First-principles data

[r2SCAN+U] MnInBF6 (C2): formation energy from the elements = -2.7 eV per atom
[DFT-r2SCAN] PtPd8Ba3 (R-3m): formation energy from the elements = -0.5 eV per atom
[r2SCAN+rVV10] AuLaTe (P4/nmm): formation energy from the elements = -1.3 eV per atom
[r2SCAN+rVV10] CdKCsI4 (P2_1/m): formation energy from the elements = -1.3 eV per atom
[r2SCAN+rVV10] UBaS3 (Imma): formation energy from the elements = -2.1 eV per atom
[r2SCAN+rVV10] NdCeNa2Se4 (P2/m): formation energy from the elements = -2.0 eV per atom
[DFT-r2SCAN] Rh2Ba6Te (P-31m): formation energy from the elements = -0.6 eV per atom
[r2SCAN+U] CuCs2F4 (Cmce): formation energy from the elements = -2.6 eV per atom
[r2SCAN+rVV10] AcBr2F (R3m): formation energy from the elements = -3.1 eV per atom
[DFT-r2SCAN] SnInNi3S2 (R-3m): formation energy from the elements = -0.4 eV per atom
[r2SCAN+rVV10] Rb4AuI2Cl (P2/m): formation energy from the elements = -1.4 eV per atom
[DFT-r2SCAN] Au2Ga2SeS3 (C2): formation energy from the elements = -0.4 eV per atom